First-principles data

Formula, Symmetry, Functional, in-plane (ab) electron effective mass [m_0], Conduction-band effective mass along c [m_0]
Pm3DyO6, "R-3, No. 148", r²SCAN, 0.50, 0.43
Tl2Pd3PtS6, "P-3m1, No. 164", r²SCAN, 0.46, 0.75